Calculated properties

DFT (r2SCAN) gives Zn2SnO4 (P4122) with Sb on 12.5% of the Zn sites (3.1×10²¹ cm⁻³) (periodic array of neutral dopants, site beside 4 O, at the undoped r2SCAN lattice, site symmetry 2, no spin-orbit coupling) (remark: not checked against measurements; its carriers are neither clearly free nor bound) a shift on doping of the fourth-lowest level into which the valence band edge splits of 0.027 eV and a spectral weight of the fourth-lowest level into which the valence band edge splits of 43 %.